DFT results

Zr3CN (R3m, #160) by DFT (r2SCAN) (remark: doubtful: it includes the strain energy of another functional's geometry) → formation energy per atom -1.24 eV/atom
SnSi2 (I4_1/amd, #141) by GFN1-xTB (tight binding) → second-order elastic constant C44 37.33 GPa, ν_H 0.320, empirical-model Hv 4.743 GPa, aggregate compressional wave velocity V_P 5.539 km/s, isotropic aggregate V_S 2.849 km/s, elastic-constant Debye temperature T_D 324.8 K